ZnInGaO4 (indium gallium zinc oxide) (No. 160), Mg interstitial defect, ordered cell, q = +2, no phonon-electron scattering, n_def = 1e20 cm⁻³, isotropic average | r2SCAN + T-matrix and Boltzmann transport (remark: this method missed its lab check on dopants that give free carriers; the defect's scattering is probably a little low; the real, disordered material conducts heat much less well; probably a little high, from the phonon mesh) | reduction of the lattice thermal conductivity at 300 K 21 % | added thermal resistivity at 300 K 11 m K/kW
4H-silicon carbide (No. 186), Li atom occupying a C lattice site, 4H polytype, C k site, charge state -1, off-site Li resembling an interstitial-vacancy pair, free-carrier scattering neglected, defect concentration 1×10²⁰ cm⁻³, directionally averaged | r2SCAN + T-matrix and Boltzmann transport (remark: this method missed its lab check on dopants that give free carriers; the defect's scattering is probably a little low) | reduction of the lattice thermal conductivity at 300 K 53 % | added thermal resistivity at 300 K 2.7 m K/kW